{"compound": "tantalum niobium oxide TaNbO5", "space_group": "#12", "system": "vanadium replacing niobium, 1 out of 4", "method": "LDA", "theoretical largest energy gap near the Fermi level [eV]": 1.440, "theoretical occupied-unoccupied gap [eV]": 1.440}
{"compound": "WMoGe2Si2", "space_group": "P4/mmm", "system": "neutral Mo vacancy, 24-atom cell, from the pure elements", "method": "HSE06", "remark": "doubtful: it includes the strain energy of another functional's geometry", "energy of formation [eV]": 3.4}
{"compound": "BaCa2LaAg4 intermetallic", "space_group": "#166", "method": "r2SCAN", "cell parameter a [Å]": 5.380, "unit cell dimension c [Å]": 26.93}
{"compound": "YLu2Ni3In3", "space_group": "Amm2", "method": "PBEsol", "theoretical bandgap [eV]": 0.0}